FeCoNi3 (R3m) by PET-OMat-S (machine-learned potential) -> formation energy from the elements -0.01 eV per atom
FeCo3 (I4/mmm, No. 139) by DFT-r2SCAN -> formation energy from the elements -0.03 eV per atom
MgAu2SiS4 (I-42m, No. 121) by DFT-HSE06 -> m_e* 0.20 m_e
Al3N2As (Cmc21, No. 36) by DFT-r2SCAN (remark: doubtful) -> hole conductivity effective mass (directional harmonic mean) 0.995 m_e
Co2NiIn3 (P4/mmm) by DFT (LDA) -> average DOS within approximately ±0.2 eV of the Fermi level 0.667 states/eV per atom, spin polarization near the Fermi level 3.21 %, highest spin moment of any atom 0.453 μ_B
MnZnS2 (P3m1, No. 156), ferromagnetic order by SCAN -> net magnetization 1.25 μ_B/atom
Zr2Ti2C3 (C2/m) by SCAN+rVV10 -> average DOS within approximately ±0.2 eV of the Fermi level 0.386 states/eV per atom
Mo2TiSi2C5 (P3m1, No. 156) by DFT-PBEsol -> formation energy from the elements 0.21 eV per atom
SrMnSn3 (Pm-3m, No. 221) by DFT (LDA) (remark: not the ground state) -> net magnetization 0.00 μ_B/atom
CdZnTe2 (R3m, No. 160), -1% isotropic strain within the (0001) plane by vdW-DF-cx+U -> computed direct band gap 0.829 eV
V4TiC5 (R-3m), -2% biaxial strain in the (0001) plane by DFT-PBEsol -> computed bandgap energy 0.00 eV
Co2Pt2Ni3 (R-3m, No. 166), -3.6% axial strain along [1-100] at fixed cross-section by PBEsol+DMFT -> largest local d moment surviving at long times in the paramagnet 1.226 μ_B, largest equal-time local magnetic moment of any d shell 1.769 μ_B, mass enhancement m*/m 2.638
MnFePt2Ni4 (Pmm2, No. 25), -1.6% isotropic strain within the (001) plane by CHGNet 0.3.0 (machine-learned potential) -> volume 12.3 Å³/atom
Na4HgP2 (R-3m), +1.5% uniaxial strain along [0001] by DFT-PBEsol (remark: doubtful) -> ε_s 10.0
Ba5Mn5O13 (P4/m, No. 83) by DFT-r2SCAN -> volume 13.7 Å³/atom
Ni4Co2AuIn3 (Pm, No. 6), +0.75% isotropic strain within the (001) plane by SevenNet-l3i5 (machine-learned potential) -> E_strain 0.708 meV per atom, half-trace of the in-plane stress tensor (compression negative) 0.936 GPa
VTiCN (R3m, No. 160) by DFT-r2SCAN -> computed bandgap energy 0.00 eV
WZnAl2 (Pmm2) by DFT-HSE06 -> average DOS within approximately ±0.2 eV of the Fermi level 0.297 states/eV per atom, average Fermi velocity 6.843 10⁵ m/s
ZrP12 (Fm-3m) by TM -> volume 18.3 Å³/atom
CoTi2S4 (C2/m, No. 12), under 4 GPa pressure by DFT-r2SCAN -> volume 15.0 Å³/atom
Co3RuNi4Si4 (P-1), +1% biaxial strain in the (100) plane by DFT-r2SCAN -> d_max from Si to its first coordination shell 2.881 angstrom, lattice strain perpendicular to the (100) planes -0.873 %
Cs2LiNF6 (Fm-3m, No. 225), under 6 GPa pressure by DFT (LDA) -> m_e* 1.73 m_e
Cu3Se2 (R32, No. 155), under 16 GPa pressure by HISS -> average DOS within approximately ±0.2 eV of the Fermi level 0.363 states/eV per atom
Ni7Au2 (P-62m, No. 189) by MACE-MPA-0 (machine-learned potential) -> second-order elastic constant C44 23.14 GPa, ν_H 0.408, polycrystalline P-wave velocity 4.100 km/s, aggregate shear-wave velocity V_S 1.617 km/s, Debye temperature from elastic constants 233.3 K